Q: What does r²SCAN+rVV10 on rescaled rev-vdW-DF2 geometries give for As in place of one Ni atom 4.3 Å below the Al-terminated NiAl(100) surface (remark: the same calculation in rev-vdW-DF2 missed its lab check on pure metals; the clean slab may be magnetic)?
A: The substitution energy of As for Ni (As referenced to gas-phase AsH3 minus 3/2 H2, Ni to ferromagnetic bulk Ni) is 2.35 eV.

Q: What does rev-vdW-DF2 give for the Si-terminated C54 TiSi2(111) slab with N substituted at one Si site 3.1 Å below the surface (lattice constants ordered a < b < c, nitrogen displaced from the site upon relaxation) (remark: this method missed its lab check on pure metals; the clean surface is partly reconstructed; a host atom moved far off its site)?
A: The substitutional impurity formation energy (μ_N set by gaseous NH3 minus 3/2 H2, μ_Si by bulk solid Si) is 2.15 eV.

Q: What does BEEF-vdW on rescaled rev-vdW-DF2 geometries give for a tetragonal MoSi2(112) slab with one atom of its terminating Si plane replaced by Nb (remark: the same calculation in rev-vdW-DF2 missed its lab check on pure metals)?
A: The E_sub (Nb replacing Si, solid Nb and Si as references) is 1.09 eV and the energy of segregation from the corresponding site 4.4 Å deep to this site (negative if favorable) is -0.50 eV.

Task: estimate the rev-vdW-DF2 result for one Ni atom filling a single Cu vacancy 1.0 Å beneath the Al-terminated (001) facet of CuAl2 (θ) (remark: this method missed its lab check on pure metals).
Answer: substitutional formation energy referenced to ferromagnetic solid Ni and to solid Cu -1.01 eV and energy of segregation from the corresponding site 3.5 Å deep to this site (negative if favorable) -0.01 eV

Q: What does rev-vdW-DF2 give for substitutional Br on one Si site 2.7 Å below the Si-terminated IrSi(011) surface (lattice parameters b < a < c) (remark: this method missed its lab check on pure metals; a whole plane shifted sideways, so it may depend on the slab's size)?
A: The substitutional formation energy E_f (μ_Br from gaseous HBr minus 1/2 H2, μ_Si from bulk solid Si) is 4.37 eV.

Task: estimate the PBEsol on r²SCAN geometries result for Mo_Zr in a-Zr41Si11N48 (averaged over sites) (remark: not checked against measurements; a learned potential made the glass).
Answer: ΔE_sub, reference: bulk Mo, bulk Zr 2.75 eV

Q: What does rev-vdW-DF2 give for Mg in place of one Co atom in the top plane of the ferromagnetic Co(0001) surface (structural relaxation displaces magnesium from the site) (remark: this method missed its lab check on pure metals)?
A: The reaction energy for substituting Mg for Co, consuming solid Mg and forming ferromagnetic solid Co is -0.56 eV and the energy of segregation from the corresponding site 4.0 Å deep to this site (negative if favorable) is -1.29 eV.

Q: What does BEEF-vdW on rescaled rev-vdW-DF2 geometries give for a single substitutional Mo impurity in the surface plane of Cu(111) (remark: the same calculation in rev-vdW-DF2 missed its lab check on pure metals; magnetic, but relaxed without spin)?
A: The E_sub (Mo replacing Cu, solid Mo and Cu as references) is 2.37 eV and the energy of segregation from the corresponding site 4.1 Å deep to this site (negative if favorable) is 0.52 eV.